Simulation summary

compound  symmetry  system  method  result
Mn2CSb  P6_3/mmc, hexagonal  -  rev-vdW-DF2  average DOS within approximately ±0.2 eV of the Fermi level 0.748 states/eV per atom; spin polarization near EF -26.91 %; maximum local spin moment 2.160 μB
TaTi2Se6  C2/m, monoclinic  -2.4% equibiaxial strain in (001)  r²SCAN+SOC  average DOS within approximately ±0.2 eV of the Fermi level 0.404 states/eV per atom
Cr2Pd3Pt5  Pm, monoclinic  ISPIN = 1  r²SCAN+rVV10  average DOS within approximately ±0.2 eV of the Fermi level 1.089 states/eV per atom; E − E(FM start) 799.2 meV per Cr atom
PtCuPTe2  Cmc2_1, orthorhombic  -  optB88-vdW  average DOS within approximately ±0.2 eV of the Fermi level 0.290 states/eV per atom